Calculated properties

At the r2SCAN ΔSCF on r2SCAN+rVV10 geometries level, a surface Zr atom (bonded to 6 O; 0.9 Å below the adsorbate-free surface's top heavy atom) beside reacted EtOH (split into C2H5O (on Zr) and H (on O)) on clean (001) face of ZrO2 in the monoclinic phase (adsorbate coverage of 0.93 per nm²) (remark: its lab check passed, but had no case like this; the surface is metastable, as it has a lower form; other products may be lower; less sure for a transition metal in a compound) shows a ΔEB(Zr 3d5/2) relative to the substrate line of 0.11 eV, an initial-state component of the Zr 3d5/2 binding energy shift with respect to the substrate line of -0.04 eV and a Zr 3d5/2 XPS shift due to final-state effects, measured from the substrate's own peak of 0.15 eV.
According to PBEsol ΔSCF on r2SCAN+rVV10 geometries, a Mo atom (in C12H30MoN4; bonded to 4 N, and to W of the surface) of reacted Mo(NtBu)2(NMe2)2 (split into C10H24MoN3 (on W) and C2H6N (on W)) on clean W(110) (adsorbate coverage of 0.67 per nm²) (remark: its lab check passed, but had no case like this; its calibration, in a metal, may not carry over; other products may be lower; less sure for a transition metal in a compound) has an EB(Mo 3d5/2) (EF = 0, calibrated to one experimental line) of 228.34 eV.
At the optB88-vdW//rev-vdW-DF2 level, SiHCl3 coadsorbed with a pre-existing Cp adlayer (1.9 per nm²) on Ni/Si-terminated NiSi(111) (cell cross-section 1.54 nm^2) (remark: the same calculation in rev-vdW-DF2 missed its lab check on clean surfaces; the clean surface's cell may differ in width) shows a ΔE_ads relative to the clean surface (positive = weaker adsorption) of -0.17 eV.
According to rev-vdW-DF2, NF3 on NH-terminated θ-TaN(0001), a complete NH layer occupying the next N sites (coverage 1.12 × 10¹⁴ cm⁻², molecular state) (remark: not checked against measurements; an idealized termination; at best metastable, as a reacted form is lower in r2SCAN+rVV10) has an energy of adsorption, negative when adsorption is favorable of -0.14 eV.
According to DFT (PBEsol), the C_B–V_B center in h-BN (space group P6_3/mmc) (at the measured lattice, charge -1, Cs symmetry, local vibrational mode: the only one, mainly a stretch of N-C) has a harmonic wavenumber of 1645 cm-1.
At the DFT (r2SCAN) level, the recoil ejection of H from the surface of initially bare Ge(100), with buckled dimers (p(2×2)), then modified (added HCl: 1.6 per nm²) (kick along the outward normal to the H atom, which has 1 H-Ge bond to the surface and lies 0.51 Å below the highest atom, 1.28 nm² cell at 0 K) shows a hydrogen–germanium bond length to the surface before the kick of 1.54 Å and a q_Bader of the kicked H (before the kick) of -0.25 e.
At the r2SCAN+rVV10//rev-vdW-DF2 level, the reaction HCOOH* → CHOH* + O* on Ru(10-15) precovered with 8.9 O per nm² (1.35 nm² cell) (remark: the same calculation in rev-vdW-DF2 missed its lab check on clean surfaces' barriers; the barrier may be too high, as the path starts above the reactants' lowest state; the layer rearranges into a higher form than its reference, and a lower one may exist; the search may have missed a lower arrangement of the layer) shows an activation energy from the adsorbed reactant of 1.83 eV, an apparent activation barrier, referenced to the gas-phase reactant of 0.64 eV and a ΔETS relative to the clean surface (gas-phase reference for both) of 1.38 eV.
At the ωB97M-V/SMD//B3LYP-D4 level, the first transition structure for hydrolytic Si–O bond scission aided by H3PO4 in Si(OH)3-OSi(OSiH3)3 (a molecular model of SiO2) in aqueous medium (3 further explicit waters, etchant at 1 mol/L, associative path; at this point: Si-O forms) shows a WBI(Si–O_leaving) of 0.69, an IAO atomic charge at the Si centre of 1.91 e, an IAO atomic charge on the departing O atom of -1.00 e and a Wiberg index of the developing Si···O bond of 0.24.
According to hybrid DFT (HSE06), Cr_Ti in tetragonal SrTiO3 (charge 0, spin 1, about C1 symmetry, nucleus: Cr with 6 O at 1.80 to 2.01 Å, part of the defect and with the most spin) (remark: not checked against measurements; some of the distortion may be the host's own) has a ⁵³Cr quadrupolar coupling constant CQ of 27.8 MHz and an asymmetry of the EFG tensor of 0.20.
At the PBEsol ΔSCF on HSE06 geometries level, an O atom (bonded to 3 Si at 1.69 to 1.78 Å; 4.2 Å from the defect's centre; 6.3 Å into the amorphous SiO2 from the other interface) at an O vacancy (charge +2; 3.0 Å into the amorphous SiO2 from the interface) in a stack of orthorhombic Hf0.5Zr0.5O2(100) on amorphous SiO2 (remark: atoms' shifts narrowly missed their lab check; one small model of the interface; the alloy is an ordered stand-in; includes this model's interface dipole) shows a chemical shift of the O 1s line relative to its mean in defect-free orthorhombic Hf0.5Zr0.5O2 of 4.88 eV, an initial-state component of the O 1s BE shift with respect to the mean line in undefected orthorhombic Hf0.5Zr0.5O2 of 3.29 eV and a core-hole screening contribution to the O 1s BE shift, referenced to the average over interior sites of defect-free o-Hf0.5Zr0.5O2 of 1.59 eV.
At the HSE06-D3(BJ)//r2SCAN+rVV10 level, the reaction Sn* + 2 B(CH3)3(g) → [2 B in Sn's place, with 2 CH3 adsorbed]* + Sn(CH3)4(g) at a top Sn atom (originally bonded to 5 O) on uncovered (110) surface of SnO2 in the rutile structure (1.29 nm^2 surface supercell) (remark: not checked against measurements; a state may be metastable; sensitive to the slab's thickness) shows a reaction energy of the conversion of -3.51 eV.
According to r2SCAN-D4//ωB97X-D3(BJ), an intermediate of the gas-phase protolysis SiCl(NH2)3 + NH3 → Si(NH2)4 + HCl (singlet, whose only reacting bonds are the old H-N and the new Si-N) (remark: not checked against measurements) has a H_rel (298 K, separated reactants as zero) of -2.8 kJ mol⁻¹.
According to r2SCAN+rVV10, Al_1 on clean TaC(100) (remark: this method missed its lab check on barriers) has a minimum activation energy for surface diffusion by hopping of 0.448 eV.
According to transition-state theory on rev-vdW-DF2//r2SCAN+rVV10, the etch step (*NH)SiF(CH3)2 + HF(g) + H2O(g) → *NH2 + H2O(g) + SiF2(CH3)2(g) (HF breaking the last Si-N back bond, with H2O as the proton's relay) on α-cristobalite SiO2(101) at a single-silanol coverage of 4.9 groups/nm² (supercell cross-section 1.63 nm²) (remark: r2SCAN+rVV10 missed its lab check on barriers; a higher saddle may lie on the way; the products lie above the transition state) has a log10 of the rate constant in s⁻¹ for reaction from the adsorbed state at 25 °C of 0.3, a log10 of the rate constant in s⁻¹ for reaction from the adsorbed state at 250 °C of 5.4 and a log10 of the rate constant in s⁻¹ for reaction from the adsorbed state at 600 °C of 8.1.
According to PBEsol on r2SCAN geometries, an extra In atom in amorphous Cu50Ta50 (relaxed from the largest voids, mean over sites) (remark: the same calculation in r2SCAN missed its lab check; a learned potential made the glass; single hops understate the barrier to diffusion) has a minimum migration energy for one hop of 1.09 eV.
According to r2SCAN on r2SCAN+rVV10 geometries, intact adsorbed PCl3 on clean Rh(111) (adsorbate coverage of 1.01 per nm²) (remark: at best metastable, as a reacted form is lower) has a work function Φ of the adsorbate/substrate system of 4.84 eV.
At the PBEsol on r2SCAN geometries level, In_Si in orthorhombic ZrSi2 (space group Cmcm) (lowest-energy inequivalent site, rich limits bounded by the elemental phases or spontaneous vacancy formation, competing compounds not considered) (remark: not checked against measurements) shows a solution energy of In under Zr-rich conditions, relative to bulk In of -0.35 eV and a solution energy of In under Si-rich conditions, relative to bulk In of 0.78 eV.
According to r2SCAN+rVV10, the reaction Si-Si + HBr → Si-Br + H-Si of one molecule with one Si-Si bond in hydrogenated amorphous silicon carbide (a-SiC:H, 42 at.% H, Si40C44H60 cell) (local environment of one typical 2.39 Å bond: 1 H, 2 C and 1 Si around the attacked Si, 2 C and 2 Si around the departing Si, with angles of 95°, 115° and 130° to the bond at the latter) (remark: the glass is a bond-switching model; the highest of 2 saddles) has a zero-point energy (ZPE) contribution to the transition state energy, referenced to the isolated molecule and the empty glass of -0.02 eV.
At the DD-PBE0 on HSE06 geometries level, Tc_Mg in cubic MgO (space group Fm-3m) (charge +3, spin 1, about D4h symmetry, nucleus: Tc with 6 O at 1.93 to 2.01 Å, part of the defect and with the most spin) (remark: not checked against measurements) shows a ⁹⁹Tc nuclear quadrupole coupling constant (NQCC), eQV_zz/h of 36.2 MHz.
According to r2SCAN+rVV10, one H2O molecule in amorphous Nb2O5 (at one cell's bottleneck, in a ring of 5 Nb and 5 O atoms, centred 1.65 Å from the nearest atom of the undisturbed glass, closest contact H to O 2.17 Å, at the transition state) (remark: a learned potential made the glass; bonds of the glass change; for the intact gas, which may also react with the glass; one of the path's saddles is unconfirmed, so the barrier may be too low; a lower path may be missing) has a net charge of the molecule from Bader analysis of 0.07 e, a maximum intramolecular bond distance of 0.976 Å, a Δr_max of the host atoms of 1.17 Å, an E_strain (glass) of 1.36 eV and a residual strain energy E_strain after removing the gas of 0.09 eV.
At the r2SCAN+rVV10 level, a 2-atom Zn cluster on bare wurtzite ZnO(10-10) (unreacted with the surface) (remark: this method missed its lab check) shows a flat-lying to heaped or upright conversion energy of 0.51 eV.
At the RPBE + harmonic transition-state theory on rescaled rev-vdW-DF2 geometries and vibrations level, inward diffusion of S at the ferromagnetic Co(0001) surface (2.1 S atoms/nm², from its most stable site on the surface to that 2.15 to 4.3 Å deep) (remark: not checked against measurements; the saddle leads to a state with a displaced host atom) shows a log₁₀ k (T = 200 °C, k in s⁻¹) of -34.5, a log₁₀ k (T = 300 °C, k in s⁻¹) of -26.2 and a log₁₀ k (T = 400 °C, k in s⁻¹) of -20.5.
According to PBEsol on HSE06 geometries, Ca on Hf's site next to interstitial Li in monoclinic HfO2 (space group P21/c) (charge 0, spin 1/2, about C1 symmetry) (remark: this charge is never the stable one) has a combined contribution of all calcium atoms to the net spin magnetisation of 0.01 electrons, a combined contribution of all hafnium atoms to the net spin magnetisation of -0.03 electrons, a combined contribution of all lithium atoms to the net spin magnetisation of 0.00 electrons and a combined contribution of all oxygen atoms to the net spin magnetisation of 1.02 electrons.
According to r2SCAN on HSE06 geometries, Cd_Si in zincblende Si0.5Ge0.5 (spin-1/2 center in the ordered alloy, -1 charge state, symmetry close to Cs) (remark: sensitive to the k-mesh) has a combined contribution of all cadmium atoms to the net spin magnetisation of 0.09 electrons, a combined contribution of all germanium atoms to the net spin magnetisation of 0.62 electrons and a combined contribution of all silicon atoms to the net spin magnetisation of 0.29 electrons.